{"formula": "rutile TiO2", "case": "Cu-on-Ti substitution (Cu_Ti), charge -1, spin 1, about D2h symmetry, nucleus: Cu with 6 O at 1.99 Å, part of the defect and with the most spin", "xc": "r2SCAN on HSE06 geometries", "remark": "transition-metal guests' couplings missed their lab check; the orbital term is left out, and may be large", "axial ⁶³Cu hyperfine coupling b (A∥ = a + 2b) [MHz]": -13.1}
{"formula": "wurtzite GaN", "sg": "P6_3mc", "case": "Cu-on-Ga substitution (Cu_Ga), charge -1, spin 1/2, about Cs symmetry, nucleus: Cu with 4 N at 1.96 to 2.05 Å, part of the defect and with the most spin", "xc": "r2SCAN on HSE06 geometries", "remark": "transition-metal guests' couplings missed their lab check; the orbital term is left out, and may be large", "axial ⁶³Cu hyperfine coupling b (A∥ = a + 2b) [MHz]": 236}